DFT results

Ag2SnSe3 (space group Cc) by r2SCAN+rVV10 -> ΔH_f -0.27 eV per atom
Na3ZrTaSi3O12 (space group Cc) by r2SCAN -> ΔH_f -2.96 eV per atom
KTlS (space group P2_1/m, no. 11) by r2SCAN+rVV10 -> ΔH_f -0.88 eV per atom
HfTa2W3N3 (space group Pmmn) by r2SCAN -> ΔH_f -0.97 eV per atom
Ba7Sr8CuO16 (space group C2/m, no. 12) by r2SCAN0 -> ΔH_f -2.66 eV per atom
LaMnN2 (space group I-42d, no. 122) by r2SCAN -> ΔH_f -0.94 eV per atom
Zr2ReIn (space group Fm-3m, no. 225) by r2SCAN -> ΔH_f -0.25 eV per atom
L12 DyAl3 by r2SCAN -> ΔH_f -0.46 eV per atom
AgMgGaSe3 (space group P2_1, no. 4) by HSE06 -> ΔH_f -0.85 eV per atom
Na2UTiO6 (space group R3, no. 146) by HSEsol -> ΔH_f -2.91 eV per atom
CsRh2As2 (space group I4/mmm, no. 139) by r2SCAN -> ΔH_f -0.73 eV per atom
Y2B3C2 (space group Cmmm, no. 65) by r2SCAN -> ΔH_f -0.61 eV per atom